DFT results

Within rev-vdW-DF2, AlBN2 (P-62m) is found to have a volume of 11.1 Å³/atom.
Sr3Hf2PbO9 (P-3m1) was studied in r2SCAN, where its mean electron mass equals 0.56 m_e.
NbV2MoS6 (R3) (+1% biaxial strain parallel to (0001)) was studied in BLYP (remark: doubtful: it relaxed to a cell whose proportions differ from the given one's by over 8%), where its net moment equals 0.29 μB/atom.
Mo7RuN8 (P-3m1) (-1.5% biaxial strain parallel to (0001)) was studied in revPBE, where its density of states within about 0.4 eV of the Fermi level equals 0.464 states/eV per atom.